r2SCAN-D4/SMD//B3LYP-D4 predicts that Si–O hydrolysis (cluster: Si(OH)2F-OSi(OH)3, model for: SiO2, reagent and solvent: water) (3 further explicit waters, in pure water, associative path) (remark: this method missed its lab check) has an overall free-energy barrier ΔG‡ (25 °C, largest climb from the reactants or any earlier minimum) of 52.4 kJ/mol and a log10(k_Eyring/s⁻¹) per bond at 25 °C in pure water of 3.6.
r2SCAN with half a core hole gives an O atom (neighbours Zn at 2.00 Å (which has 4 O), In at 2.09 Å (5 O), In at 2.20 Å (5 O), In at 2.45 Å (6 O); 2.23 Å from the defect) at an O vacancy (charge +2; the missing O was bonded to 2 In, 1 Ga and 1 Zn; nearest metals Zn at 2.0 Å, In at 2.3 Å, In at 2.4 Å, Ga at 2.5 Å and Ga at 2.7 Å) in amorphous In-Ga-Zn oxide (In:Ga:Zn = 4:2:3) (1 eV broadening, energy scale calibrated to ZnO's measured peak) (remark: such values missed their lab check; a learned potential made the glass) a rising-edge energy at 0.25 Mb in the O K-edge absorption spectrum of 531.15 eV, a centroid energy of the O K-edge absorption spectrum between 528 and 548 eV of 538.21 eV, an O K-edge XAS peak position (1st of 3 peaks) of 533.7 eV, an O K-edge XAS peak position (peak 2 of 3) of 538.5 eV and a position of the 3rd of 3 oxygen K-edge X-ray absorption peaks of 545.1 eV.
LAK on r2SCAN geometries predicts that an In atom (bonded to 6 O at 2.10 to 2.30 Å) in amorphous InGaZnO4 of low density (5.53 g/cm³) (defect-free, quenched sample 4) (remark: such values missed their lab check, which had only other elements; a learned potential made the glass) has an indium-115 quadrupolar coupling C_Q of 202 MHz.
r2SCAN gives an H atom (neighbours Ga at 1.74 Å (which has 4 O), In at 1.89 Å (4 O); nearest O at 2.45 and 2.48 Å; H at 2.11 Å) at an O vacancy holding two H (charge +1; as two H on metals; the missing O was bonded to 1 In, 1 Ga and 2 Zn; nearest metals In at 1.8 Å, Zn at 2.2 Å, Zn at 2.2 Å, Ga at 2.3 Å and Zn at 3.5 Å) in amorphous phase of In-Ga-Zn-O with 2:1:1 cation stoichiometry (remark: a learned potential made the glass; the structure isn't a minimum in HSE06; this form is never the stable one in HSE06) an integrated s spin density within the atom's PAW sphere of 0.100 electrons.
B2GP-PLYP-D3(BJ)//ωB97X-D3(BJ) predicts that the gas-phase dissociative electron attachment e⁻ + ZnMePh → ZnMe⁻ + Ph (remark: not checked against measurements) has a thermodynamic energy threshold E_thr at 0 K of 2.82 eV.
DD-r2SCAN predicts that interstitial F in diamond-cubic Ge (Fd-3m) (in its lowest form at each charge) has a V_rel (q = +1, E_F = VBM) of 18.2 Å^3, a relaxation volume (charge state +1, electron reservoir at the CBM) of 26.0 Å^3, a minimum dE_f/dε over defect orientations for biaxial tensile strain in the (001) plane, q = +1, E_F at the VBM of -110 meV/%, a biaxial strain coefficient of the defect formation energy ((001) plane, tensile positive), highest value over all orientations, charge state +1, Fermi energy at the valence-band edge of -109 meV/%, a lowest slope of formation energy vs. tensile strain among defect orientations, uniaxial stress along [110], charge +1, Fermi level at the valence band maximum of -91 meV/% and a maximum strain derivative of the defect formation energy over orientations, uniaxial tension along [110], charge state +1, Fermi level at the VBM of -16 meV/%.
r2SCAN ΔSCF on r2SCAN+rVV10 geometries gives a C atom (in C3H5O2; bonded to 2 O and C) of reacted EtCOOH (split into C3H5O2 (on Si) and H (on O)) on dried amorphous SiO2 substrate with exposed, strained silicon sites and 1.4 × 10¹⁴ free OH groups per cm² (coverage 0.69 per nm²) (remark: its lab check passed, but had no case like this; one small patch, and a learned potential made the glass; the surface is metastable, as it has a lower form; other products may be lower; less sure, as electrons probably drifted into a level that the hole pulls down) an E_B(C 1s) (adsorbate-free surface E_vac = 0, calibrated to one experimental line) of 294.96 eV.
r2SCAN + dilute-defect thermodynamics with r2SCAN vibrations gives the point defect La_Al in Al2La (#227) (remark: not checked against measurements) a lg c_d at thermal equilibrium, 400 °C, stoichiometric material, c_d per lattice site of -15.1, a base-10 logarithm of the equilibrium number of defects per lattice site at 400 °C in off-stoichiometric material with 0.2 at.% excess aluminum of -24.4 and a base-10 logarithm of the equilibrium number of defects per lattice site at 400 °C in off-stoichiometric material with 0.2 at.% excess lanthanum of -2.7.
PBEsol ΔSCF on r2SCAN+rVV10 geometries gives a Si atom (bonded to 3 Cl and Si; one of 2 alike) of intact adsorbed Si2Cl6 on O-covered Ir(111) (0.25 ML, fcc sites, 2×2) (coverage 0.98 per nm²) (remark: its lab check passed, but had no case like this; at best metastable, as a reacted form is lower) a Si 2p3/2 core-level binding energy relative to E_F (calibrated against one experimental peak) of 102.35 eV.
ωB97X-D3(BJ) gives gaseous MoHF⁺ (quartet, cation of: fluorohydridomolybdenum) a ZPE of 0.210 eV.
r2SCAN predicts that the Σ3 (111)[1-10] symmetric tilt grain boundary in bcc Mo (pulled along its normal at 0 K with the lateral lattice held, 30-site bicrystal 4.5 Å across at its narrowest with boundaries 14 Å apart, 520 eV cutoff) (remark: not checked against measurements; usually a few % past an instability) has an ideal strength in tension, taken as the highest normal stress of 38.0 GPa.
r2SCAN ΔSCF on r2SCAN+rVV10 geometries gives a surface Al atom (bonded to 6 Ni and 4 Al, and to I of the adsorbate; 0.1 Å below the adsorbate-free surface's top heavy atom) beside reacted HI (split into I (on Al and Ni) and H (on Ni)) on bare NiAl(110) (coverage 1.08 per nm²) (remark: its lab check passed, but had no case like this; other products may be lower) an aluminum 2p3/2 core-electron binding energy shift (ΔCEBE) from the same level in the substrate of 0.58 eV, an initial-state contribution to the substrate-referenced aluminum 2p3/2 binding-energy shift of 0.71 eV and a relaxation contribution to the Al 2p3/2 chemical shift with respect to the substrate peak of -0.13 eV.
r2SCAN on HSE06 geometries gives the point defect O_i in bixbyite Y2O3 (charge +1, spin 1/2, about C1 symmetry, nucleus: O with 4 Y at 2.26 to 2.37 Å, 3.75 Å from the atom with the most spin) a C_Q(¹⁷O) of -0.60 MHz and a net spin within the atom's Voronoi cell of 0.022 electrons.
RPBE predicts that the Σ11 (110) twist grain boundary in bcc W (remark: not checked against measurements) has a work of separation per unit area of 4.90 J/m2.
ωB97M-V//r2SCAN+rVV10 predicts that the reaction In(NMe2)2* + F* → In vacancy + InF(NMe2)2(g) at a top In atom (originally bonded to 6 F) on InF3 (01-12) (1.17 nm² cell) (remark: not checked against measurements) has an etch product desorption energy of 4.80 eV.
ωB97X-D3(BJ) gives gaseous RhCp(NCMe)⁻ (doublet, anion of: (acetonitrile)(cyclopentadienyl)rhodium) a ZPE of 3.478 eV.